S2 Sn1 Sr1 [P2₁/m, no. 11] by HSE06 => theoretical band gap 0.67 eV